Computed values

DFT-LDA run on NaGaSe₂ in P6̄m2, No. 187 (remark: doubtful: it includes the strain energy of another functional's geometry) finished: E_form = -0.24 eV per atom